Calculated properties

[HISS] an O vacancy near the interface of SiO2 on Si(001), 3.1 Å into the amorphous SiO2 from interface 2, at a site bonded to 2 Si (remark: one site in one model; one charge is only metastable; the carrier is trapped on other atoms nearby; its rebonding leaves an atom further out short of a bond; the defect moves or rebonds away from this site; not converged with the cell's size; the same calculation in HSE06 missed its lab check): (+2/+1) charge transition level above the Si VBM = -0.41 eV
[HSE06] Ge on Si's site near the interface of HfO2/SiO2 on Si(001), 0.7 Å into the amorphous SiO2 from interface 2, the first interface of SiO2 with HfO2, at a site bonded to 4 O (remark: one site in one model; one charge is only metastable; includes a wider rearrangement of the stack; not converged with the cell's size; this method missed its lab check): (-1/-2) charge transition level above the Si VBM = -0.36 eV, trap level depth Ec − Et for the -1/-2 transition, relative to Ec of silicon = 1.49 eV, -1/-2 CTL referenced to the VBM of amorphous SiO₂ = 3.19 eV, trap depth below the conduction band of amorphous SiO₂, -1/-2 transition = 4.28 eV, -1/-2 CTL referenced to the VBM of amorphous HfO₂ = 2.83 eV, trap depth below the conduction band of amorphous HfO₂, -1/-2 transition = 2.72 eV
[r2SCAN] near-interface O interstitial in HfO₂/Si(001), 0.6 Å into the Si from interface 2, the lower (001) face of Si against HfO2, bonded to 2 Si at charge +2, bonded to 2 Si at charge 0 (remark: one site in one model; the same calculation in HSE06 missed its lab check): (+2/0) charge transition level above the Si VBM = 0.12 eV
[HISS] near-interface H interstitial in Si₄O₅N₂/Si(001), 0.0 Å into the amorphous Si4O5N2 from interface 1, bonded to 1 Si at charge +1, bonded to 1 Si at charge -1 (remark: one site in one model; includes a wider rearrangement of the stack; its rebonding leaves an atom further out short of a bond; not converged with the cell's size; the same calculation in HSE06 missed its lab check): (0/-1) charge transition level above the Si VBM = 0.95 eV